Simulation summary

| formula | space group | case | theory | longest Ga bond length in the first coordination shell [angstrom] | volumetric change [%] |
|---|---|---|---|---|---|
| InGaSTe | Ima2 | at a pressure of 1.5 GPa | r²SCAN | 3.395 | -6.551 |